DFT results

| Compound | Space group | Functional | Remark | Mixing energy relative to ScGaN$_{2}$ and ScInN$_{2}$ in the P4/mmm structure [meV per atom] |
|---|---|---|---|---|
| Sc3InGa2N6 | C2/m | DFT (PBE) | doubtful: the cell and its end members may not have kept one structure | 1.151 |